Computed values

r2SCAN+rVV10//rev-vdW-DF2 predicts that WCl6 on Si-terminated tetragonal WSi2(112) at an initial Si adatom coverage of 14.5 × 10¹⁴ cm⁻² (in-plane cell area 1.24 nm²) (remark: the same calculation in rev-vdW-DF2 missed its lab check on clean surfaces; the layer rearranges into a lower form than its reference; an adsorbed state may be short-lived; the search may have missed a lower arrangement of the layer) has an adsorption energy ΔE_ads (exothermic negative) of -2.74 eV and a change in adsorption energy relative to the clean surface (positive = weaker binding) of 0.09 eV.
optB88-vdW//rev-vdW-DF2 gives Rh(C2H4)2(acac) adsorbed on Rh(111) precovered with 10.2 O per nm² (1.57 nm² cell, acac: acetylacetonate) (remark: the same calculation in rev-vdW-DF2 missed its lab check on clean surfaces; includes a transfer of charge that depends on the cell, and is probably overstated) an adsorption energy ΔE_ads (exothermic negative) of -1.84 eV.
r2SCAN+rVV10 predicts that MgCp2 adsorbed on bare monoclinic ZrO2(-111) (molecular adsorption, coverage 0.75 nm⁻²) (remark: not checked against measurements; partly dissociated, with a bond stretched by over 18%) has an adsorbate binding energy Eb (more negative = stronger binding) of -2.50 eV.
r2SCAN+rVV10//rev-vdW-DF2 gives CH3CH2OH adsorbed on Ru(0001) precovered with 1.3 cod per nm² (1.59 nm² cell, cod: 1,5-cyclooctadiene) (remark: the same calculation in rev-vdW-DF2 missed its lab check on clean surfaces) an adsorption energy ΔE_ads (exothermic negative) of -0.81 eV.